Calculated properties

When a surface Si atom (bonded to H and 2 Si, and to O of the adsorbate; 1.0 Å below the adsorbate-free surface's top heavy atom) beside reacted RuO4 (split into O2Ru (on Si) and 2 × O (on Si)) on Si(100)-(2×1):H,OH with one of each on every dimer and all OH along the same edge of the row (θ = 0.85 nm⁻²) is calculated with HSE06 ΔSCF on r2SCAN+rVV10 geometries (remark: its lab check passed, but had no case like this; other products may be lower), the Si 2p3/2 XPS peak position on a binding-energy scale zeroed at the adsorbate-free surface's vacuum level and calibrated with one measured line is 104.72 eV and the Si 2p3/2 CLS relative to the substrate component is 1.04 eV.